crystal	system	functional	remark	result
amorphous-phase Ga₂O₃	Ga atom (neighbours O at 1.83, 1.86 and 1.91 Å; nearest metal Ga at 2.74 Å; 1.73 Å from the defect) with the most spin in its sphere at an O vacancy (charge +1; the missing O was bonded to 3 Ga; nearest metals Ga at 1.7 Å, Ga at 1.7 Å, Ga at 1.8 Å, Ga at 3.7 Å and Ga at 3.7 Å)	HSE06 on r²SCAN geometries	a learned potential made the glass; this form is never the stable one in HSE06	net s spin on the atom (in its PAW sphere) 0.078 electrons; net p spin on the atom (in its PAW sphere) 0.092 electrons; net d spin on the atom (in its PAW sphere) 0.017 electrons
otherwise clean GaAs(001)-c(4×4)α	reaction H2(g) + CH3* → H* + CH4(g) (exchange with a surface group; the molecule's H atom bonds to the surface group's C atom, and the rest of the molecule stays on the surface) at a surface Ga atom, a neighbouring As bears H, the dimer is the middle one of its block, 1.28 nm² cell	rev-vdW-DF2//r²SCAN+rVV10	not checked against measurements	adsorption energy before reaction (negative if bound) -0.06 eV; reaction energy (from the separated reactants to the separated products) -0.26 eV; reaction energy (from the separated reactants to the adsorbed products, before desorption) -0.40 eV; desorption energy of the gaseous product 0.14 eV
Cu occupying Al sites at the coincidence-lattice interface of Al₃Sc(111) against N-terminated TiN(111)	1 solute per 0.87 nm², 1:4 surface unit cell match, twist angle 0°, TiN strain -3.4% and -3.4%	r2SCAN	not checked against measurements; an idealized interface, with no sites tried inside the TiN; the conductor would break within itself first	free-surface segregation energy from a substitutional site in bulk Al3Sc (negative if bound) (solute on the Al3Sc fracture surface) 0.48 eV
t-phase Hf₀.₅Zr₀.₅O₂ (space group P42/nmc) with 6.25 cation% Ge	-2% biaxial strain relative to the polar phase's (001) plane, lowest-energy orientation for this phase, one Hf₁₅Zr₁₅Ge₂O₆₄ SQS cell	r²SCAN+rVV10	this method missed its lab check	energy relative to the polar Pca21 film 1.4 meV per formula unit